Computed values

crystal, symmetry, case, functional, remark, result, experiment
GaCrV2O6, R3, -, PBEsol, -, a 4.941 angstrom; c-axis length 13.71 angstrom; D_calc 5.495 g/cm³; average nearest-neighbour interatomic distance 1.933 angstrom, -
HgSnS2, P3m1, -, r2SCAN, -, directional harmonic mean hole mass ⟨1/mh*⟩⁻¹ 0.567 m0, -
tetrataenite (NiFe), -, external pressure of 8 GPa, PBEsol, -, "near-Fermi-level density of states (DOS, window half-width ≈ 0.2 eV) 0.634 states/eV per atom; average band velocity magnitude at EF 4.452 10⁵ m/s; spin polarisation near the Fermi level -18.62 %; largest atomic spin magnetic moment 2.426 μB", "Fe0.5Ni0.5 (alloy, Fm-3m) at ambient pressure: ordered moment 2.6 μB (for Fe, neutron diffraction and magnetometry)"
In3Sc4N7, I4/mmm, (001) plane strained biaxially by +1%, r2SCAN, -, εzz (z normal to the (001) plane) -0.779 %, -
MoV2O8, Cmm2, -1.5% axial strain in the [100] direction, DD-r2SCANH, -, calculated direct band gap 2.852 eV, -
ordered Ga0.125Al0.875P0.25As0.75, Pm, (100) plane strained biaxially by +1%, r2SCAN, -, cell volume per atom 23 Å3/atom, -
Co7Sn, Fm-3m, +0.8% uniaxial strain along [110], PBEsol, -, total magnetic moment per atom 1.2 μB/atom, -
C4H5N2O3P, P21/c, at 4 GPa, AK13, doubtful, directional harmonic mean hole mass ⟨1/mh*⟩⁻¹ 4.287 m0, -
Mn2Co3NiAu2N, Fmm2, "-2.25% biaxial strain in the (001) plane, other dimensions held", HSEsol, -, total magnetic moment per atom 1.5 μB/atom, -
IrNbGe, P-42m, -, GAM, -, "near-Fermi-level density of states (DOS, window half-width ≈ 0.4 eV) 0.368 states/eV per atom", -
lanthanum copper oxysulfide, P4/nmm, with the lattice vectors of LaCuOSe, DD-r2SCANH, -, calculated bandgap energy 3.1 eV, unstrained LaCuOS (P4/nmm): optical gap 3.1 eV (reflectivity)
ordered LiSn0.5Ge0.5Se2, I-42m, -, PBEsol, -, D_calc 4.775 g/cm³; average nearest-neighbour interatomic distance 2.513 angstrom; a 6.860 angstrom; c-axis length 7.700 angstrom; mean distance between the tin site and the 8 closest atoms 3.187 angstrom, -